First-principles data

Si_Ga defect near the interface between amorphous HfO2 and the amorphous InGaZnO4 beneath it, at a depth of 2.8 Å in amorphous InGaZnO4 from interface 1
functional: HSE06
remark: one site in one model; shallow levels aren't counted
stable charge across the gap of amorphous InGaZnO4: 1 e

Ge on Ga's site near the interface of amorphous SiO2 on amorphous InGaZnO4 (model 2), 4.1 Å into the amorphous InGaZnO4 from interface 1
functional: HSE06
remark: one site in one model; shallow levels aren't counted
stable charge across the gap of amorphous InGaZnO4: 1 e

O-deficient site (V_O) with 2 Cl added, close to the a-Al2O3/a-InGaZnO4 interface, at a depth of 0.6 Å in amorphous Al2O3 from interface 1
functional: TASK
remark: one site in one model; shallow levels aren't counted
stable charge across the gap of amorphous InGaZnO4: 0.00 e